| crystal | functional | remark | hopping activation energy along the base of the step [eV] | barrier for adatom descent by rolling over the step edge, from the upper-edge site [eV] | step-edge exchange barrier for downward transport, referenced to the adatom at the upper edge [eV] |
|---|---|---|---|---|---|
| isolated Hf atom adsorbed at the B-type ledge of Ti(0001) (triangular microfacet geometry) | r²SCAN+rVV10 | this method missed its lab check on barriers; the adatom is metastable, as it's lower once it enters or rearranges the surface | 0.445 | 1.460 | 0.440 |
| single Hf adatom at a type-A step edge (square microfacet) of Au(111) | r²SCAN+rVV10 | this method missed its lab check on barriers; the adatom is metastable, as it's lower once it enters or rearranges the surface; it may sink or react before it hops | 0.527 | 0.899 | 0.182 |